Calculated properties

VAu5 [P2/m] by r2SCAN → mean atomic volume 17.2 Å³/atom
Hf2GaSb3 [P-4m2] by rev-vdW-DF2 → mean atomic volume 22.1 Å³/atom
GeSi₁₃ [R3m] by r2SCAN → mean atomic volume 20.3 Å³/atom
ZrSnS3Te [P3m1] by rVV10 → mean atomic volume 25.9 Å³/atom